DFT results

1. Nb10FeCo (#139): r2SCAN net moment 0.13 μB/atom
2. MoNi (#51): PBEsol (remark: doubtful) mean Fermi velocity 3.245 10⁵ m/s
3. NiCu4In (#191): r2SCAN density of states within about 0.4 eV of the Fermi level 0.422 states/eV per atom, highest zone-centre vibration of the computed cell 248.3 cm⁻¹
4. LaScNi2Sn2 (P-3m1): HISS lowest optical phonon at the zone centre (negative if imaginary) 94.46 cm⁻¹